Computed values

SnAl<sub>2</sub>ZnAs<sub>4</sub> in I-42m, #121, light: sun, lifetime: 1, gap: HSE06, bands: hse06 | AMSET (on HSE06's bands) | mobility of electrons in the cell: 1032.2 cm²/(V s) | mobility of holes in the cell: 273.6 cm²/(V s)